Computed values

SiO₂(101) (α-cristobalite, single SiOH: 4.9 nm⁻²), O atom (in ClH2OSi; bonded to H and Si; accepting an H bond from O, donating an H bond to O) of the adsorbed product of the step O-SiHCl2* + H2O → O-SiHCl(OH)* + HCl (earlier: SiHCl3 binds at O-H and loses Cl as HCl), θ = 0.61 nm⁻² by HSE06 ΔSCF on r²SCAN+rVV10 geometries (remark: its lab check passed, but had no case like this; the product may have lower forms) => oxygen 1s ionisation energy referred to the adsorbate-free surface's vacuum level after calibration against a single measured line 538.45 eV, ΔEB(O 1s) relative to the substrate line 0.50 eV